DFT results

α-cristobalite SiO2(101) surface with 4.9 single silanol groups per nm², surface O atom (bonded to H and Si, and to Hf of the adsorbate; level with the adsorbate-free surface's top heavy atom) beside the adsorbed product of the step O-Hf(NEtMe)3* + MeNH2 → O-Hf(NHMe)(NEtMe)2* + HNEtMe (earlier: Hf(NEtMe)4 binds at O-H and loses NEtMe as HNEtMe), at a coverage of 0.61/nm²
functional: HSE06 ΔSCF on r²SCAN+rVV10 geometries
remark: its lab check passed, but had no case like this; the product may have lower forms
BE(O 1s) relative to E_vac of the surface prior to adsorption (single-line experimental calibration): 538.97 eV
O 1s CLS relative to the substrate component: 1.02 eV